| crystal | symmetry | case | method | remark | γ_surf [J/m2] |
|---|---|---|---|---|---|
| (0001)-oriented rhombohedral ZrTi₆Ge₄ surface | R-3m | slab thickness = 21.1 Å | r2SCAN+SOC | doubtful: it includes the strain energy of another functional's geometry | 1.83 |
| (110)-oriented monoclinic OsRuP₄ surface | P2/m | slab thickness = 12.6 Å | r2SCAN | - | 1.70 |
| (110)-oriented tetragonal Ti₂NbRh₃ surface | P4/mmm | slab thickness = 8.2 Å | PBEsol | - | 2.28 |
| LuAg4 | I4/m | (101) surface, 10.5 Å film | HSE06 | doubtful: it includes the strain energy of another functional's geometry | 1.27 |
| (010)-oriented orthorhombic Ti₆WIr₅ surface | Cmmm | slab thickness = 12.9 Å | r2SCAN | - | 2.07 |
| (010)-oriented monoclinic HfZrCoSi₂ surface | C2/m | slab thickness = 3.8 Å | PET-OMat-S (machine-learned potential) | - | 2.24 |
| FeCo4 | I4/m | (110) surface, 4.4 Å film | PBEsol | - | 2.92 |
| NaMgCuF6 | P312 | (11-20) surface, 5.1 Å film | SevenNet-l3i5 (machine-learned potential) | - | 0.48 |